cristobalite-like GeSe2 (I-42d), Mo interstitial defect | r2SCAN+rVV10 | Bader charge of the Mo atom in charge state +3 1.27 e | Bader charge of the Mo atom in charge state +2 1.13 e | Bader charge of the Mo atom in charge state +1 1.02 e | Bader charge of the Mo atom in charge state 0 0.95 e
cubic ZnSe, Mo incorporated on the Zn sublattice | r²SCAN (remark: this charge state isn't settled) | Bader charge of the Mo atom in charge state +2 1.30 e | Bader charge of the Mo atom in charge state +1 1.18 e | Bader charge of the Mo atom in charge state 0 0.92 e
inverse spinel Zn2SnO4 (P4122), Mo incorporated on the Zn sublattice, on the 4a site with 6 O neighbours at a mean 2.13 Å | r²SCAN | Bader charge of the Mo atom in charge state +4 2.83 e | Bader charge of the Mo atom in charge state +3 2.58 e | Bader charge of the Mo atom in charge state +2 2.28 e | Bader charge of the Mo atom in charge state +1 1.90 e